First-principles data

crystal, symmetry, case, functional, remark, isotropic HFCC of ²⁹Si [MHz], anisotropic ²⁹Si hyperfine constant b (A∥ = a + 2b) [MHz]
diamond cubic Si, Fd-3m, "Se on Si's site next to Sn on Si's site, charge +1, spin 1/2, about C3v symmetry, nucleus: Si with 3 Si at 2.34 Å and 1 Se at 2.51 Å, with the most spin, mean of 3 alike", DD-PBE0 on HSE06 geometries, probably depends on the cell's size; the isotropic part lacks core polarization, -21.0, -13.1
4H-SiC, -, "silicon-site rhenium, 4H polytype, charge +2, spin 1/2, on the quasi-cubic site of Si, about C1 symmetry, nucleus: Si with 4 C at 1.87 to 1.94 Å, 3.18 Å from the atom with the most spin", r2SCAN on HSE06 geometries, the isotropic part lacks core polarization, -31.5, -2.89